When an ordered monolayer of the thiol C6HF5S (R-SH → RS* + ½ H2, R = pentafluorophenyl) on bare (111)-oriented copper surface (molecules packed at 2.6 per nm², 1 to a cell) is calculated with optB88-vdW on rev-vdW-DF2 geometries (remark: this kind of calculation missed its lab check; without the metal adatoms that real thiolates bind; such changes were mostly too negative; noisy by about 0.05 eV), the change in work function on coating is 0.18 eV.